Computed values

LC-ωPBE-D3(BJ)/SMD//B3LYP-D4 with no outer waters predicts that the aqueous conversion of [Cd(C2H4NO2)2(H2O)2] (distorted octahedral, singlet, ligand bound by 2 amine N and 2 carboxyl O) to [Cd(C2H4NO2)2(H2O)] (trigonal bipyramidal, singlet, ligand bound by 2 amine N and 2 carboxyl O) (balanced by liquid water; ligand, in any protonation state: glycinate) (remark: not checked against measurements) has a standard Gibbs energy difference (products − reactants) at 25 °C of -0.8 kJ/mol.
HSE06 predicts that interstitial O near the interface of amorphous SiO2 on amorphous InGaZnO4 (model 2) (1.9 Å into the amorphous SiO2 from interface 2, bonded to 1 O at charge +1, bonded to 1 In + 1 Si at charge -2) (remark: one site in one model; the defect moves or rebonds away from this site) has a net spin polarization N↑ − N↓ in charge state -2 of 0.00 μB, a nearest-neighbor distance of the O atom, to Si, charge state -2 of 1.585 angstrom and an intrinsic atomic orbital charge, O atom, q = -2 of -0.93 e.
BEEF-vdW on rev-vdW-DF2 geometries predicts that an ordered monolayer of the phosphonic acid C6H6F9O3P (R-PO(OH)2 → RPO3H* + ½ H2, R = 1H,1H,2H,2H-perfluorohexyl) on pristine Co(0001) (3.17 × 10¹⁴ molecules/cm², 1 per cell) (remark: not checked against measurements) has a monolayer formation energy per molecule from the uncoated substrate and the vapor (negative values favorable) of -1.67 eV and a work function Φ of the uncoated substrate of 5.14 eV.
DD-PBE0 on HSE06 geometries gives Al on Ga's site next to Fe on Ga's site in β-Ga2O3 (C2/m) (charge 0, spin 5/2, on the Ga site with 6 O at a mean 2.00 Å and the Ga site with 6 O at a mean 2.00 Å, about C1 symmetry, nucleus: O with 1 Ga at 1.84 Å, 1 Al at 1.89 Å and 1 Fe at 1.96 Å, 1.96 Å from the atom with the most spin) a ¹⁷O isotropic hyperfine coupling constant of -12.9 MHz, a ¹⁷O dipolar hyperfine coupling T (A∥ = a_iso + 2T) of -2.61 MHz, an oxygen-17 quadrupole coupling constant (QCC) of 3.96 MHz and an integrated spin magnetization in the atom's Voronoi volume of 0.137 electrons.
r2SCAN gives a Ga atom (neighbours O at 1.82, 1.89 and 1.90 Å; H at 1.56 Å; nearest metal Zn at 2.83 Å; 1.56 Å from the defect) at interstitial H (charge -1; as H on metal; nearest metals Ga at 1.6 Å, Ga at 2.4 Å, Zn at 3.0 Å, Zn at 3.2 Å and Zn at 3.3 Å) in a-Ga-Zn-O (cation ratio Ga:Zn = 1:2) (remark: such values missed their lab check; a learned potential made the glass; usually not the lowest form at this charge; includes a lasting rearrangement of the glass) a C_Q(⁷¹Ga) of 24.9 MHz and an EFG tensor asymmetry of 0.72.
HSE06 on r2SCAN+rVV10 geometries gives antipolar orthorhombic (Pbca) ZrO2 with In on 6.25% of the cation sites and compensating vacancies on 1.56% of the O sites (clamped to the polar phase's (001) plane at 0% biaxial strain, in its own lowest orientation, one quasi-random Zr30In2O63 cell) (remark: not checked against measurements) a ΔE vs. polar Pca21 film of -3.1 meV per formula unit.
r2SCAN+rVV10 gives the etch step Br2(g) → Br (on 1 C and 1 Si) + Br (on 1 Si) (Br2 breaking its Br-Br bond) on bare (112̄0)-oriented 4H-SiC (surface area of 1.07 nm² per cell) a ZPE correction to Ea (from the adsorbed state) of 0.00 eV, a ΔZPE‡ (separated reactants → TS) of 0.00 eV, a ΔZPE of adsorption before reaction of 0 eV and a ZPE(product) − ZPE(separated reactants) of 0.02 eV.
r2SCAN predicts that substitutional Zn on the Si site (Zn_{Si}) in titanium disilicide (#63) (lowest-energy inequivalent site, rich limits bounded by the elemental phases or spontaneous vacancy formation, competing compounds not considered) (remark: not checked against measurements) has a solution energy of Zn under Ti-rich conditions, relative to bulk Zn of -0.67 eV and a solution energy of Zn under Si-rich conditions, relative to bulk Zn of 0.04 eV.
harmonic transition-state theory on r2SCAN+rVV10//rev-vdW-DF2 predicts that the reaction Hf(N(CH3)2)3(NH3)(Cp)* → Hf(N(CH3)2)3(NH2)(Cp)* + H* on Hf/N-terminated HfN(100) (remark: the same calculation in rev-vdW-DF2 missed its lab check on barriers; a much lower path may exist) has a lg(k_fwd/s⁻¹) at 200 °C of -4.1, a lg(k_fwd/s⁻¹) at 300 °C of -1.3, a lg(k_fwd/s⁻¹) at 400 °C of 0.7 and a lg(k_rev/s⁻¹) at 300 °C, site-normalised, unit coverages of -19.2.
HSE06-D3(BJ)//r2SCAN+rVV10 predicts that the reaction O-SiH2I* + OH → O-SiHI* + H2O (hydrogen abstraction by a radical; following O-H* + SiH2I2 → O-SiH2I* + HI; the grafted Si is bonded to one O of the surface) on (101) surface of α-cristobalite SiO₂ with 4.9 Q³ silanols per nm² (in-plane supercell area of 1.63 nm²) has a calculated thin-slab band gap including surface states before the reaction of 6.28 eV, a slab HOMO energy vs. vacuum before reaction of -7.59 eV, an E_LUMO of the slab vs. vacuum (before the step) of -1.31 eV, a calculated thin-slab band gap including surface states after the reaction and removal of any gaseous product of 2.78 eV, a vacuum-aligned highest occupied eigenvalue of the slab in the final state without any gas-phase product of -6.13 eV and a slab LUMO energy relative to vacuum after the reaction step (any gaseous product removed) of -3.34 eV.
HSE06 predicts that substitutional Mn on the Zr site (Mn_{Zr}) in monoclinic zirconium(IV) oxide (#14) (total magnetic moment 4 μB for q = -1 and 5 μB for q = -2) has a ΔQ in the one-dimensional configuration coordinate diagram (-1/-2) of 2.83 amu^½ Å and a max. atomic displacement, -1/-2 of 0.25 angstrom.
r2SCAN gives H at the Σ3 (111)[1-10] symmetric tilt grain boundary in bcc Ta (one solute atom per 0.76 nm²) (remark: only its sign was checked against measurements; the host has moments that may be an artifact) a Rice-Wang ΔW_sep per solute, most favorable free-surface site on either side of the fracture (< 0 embrittling) of -0.43 eV and a Δ(2γ_int), solute at its most stable site on either fracture surface of -0.09 J/m^2.
HSE06 on r2SCAN geometries gives an O atom (bonded to 2 In and 1 Ga; to 3 In and 1 Ga without the defect; 3.45 Å from the defect) at an O vacancy with one H 2.3 Å away (charge -1; as H on metal; the missing O was bonded to 1 In and 2 Ga; the metals nearest to the vacant site are Ga at 1.7 Å, In at 1.7 Å, Ga at 2.2 Å, Zn at 3.2 Å and In at 3.2 Å) in amorphous In-Ga-Zn-O (In:Ga:Zn = 2:1:1) (remark: such values missed their lab check; a learned potential made the glass; it may ionize in a larger cell; metals trap two of the electrons, and in HSE06 such forms are almost never as stable as charge +1; the sign means little, as η is near 1) a NQCC C_Q for ¹⁷O of 4.45 MHz.
r2SCAN with a full core hole gives an O atom (of a hydroxyl; neighbours Ga at 1.88 Å (which has 4 O), In at 2.22 Å (5 O); H at 0.978 Å; 0.98 Å from the defect) at interstitial H (charge +1; as a hydroxyl; nearest metals Ga at 2.3 Å, Zn at 2.5 Å, In at 2.6 Å, Ga at 3.0 Å and In at 3.2 Å) in amorphous In-Ga-Zn-O (In:Ga:Zn = 2:3:1) (remark: such values missed their lab check; a learned potential made the glass) a defect-induced shift of the same atom's O K-edge onset of 1.84 eV and a defect-induced shift of the same atom's O K-edge absorption centroid of 0.42 eV.
r2SCAN on HSE06 geometries gives the Cl–Hf complex (Cl_{O}–Hf_{Al}) in α-aluminum(III) oxide (#167) (charge +1, spin 1/2, about C1 symmetry, nucleus: O with 3 Al at 1.81 to 1.96 Å and 1 Hf at 2.01 Å, 2.01 Å from the atom with the most spin) (remark: in a test radical the isotropic part was over 25% off the all-electron value) a ¹⁷O isotropic hyperfine coupling constant of -4.10 MHz and a ¹⁷O dipolar hyperfine coupling T (A∥ = a_iso + 2T) of -6.43 MHz.
HISS gives C on Si's site near the interface of nitrided SiO2 on the polar faces of 4H-SiC (3.2 Å into the 4H-SiC from interface 1, the Si face, (0001), of 4H-SiC against nitrided SiO2, at a site bonded to 4 C, Fermi level at the VBM of 4H-SiC, against graphite and Si) (remark: one site in one model; not checked against measurements) a formation energy for a defect charge of +1 of 3.89 eV, a formation energy for a defect charge of 0 of 4.74 eV and a formation energy for a defect charge of -1 of 7.77 eV.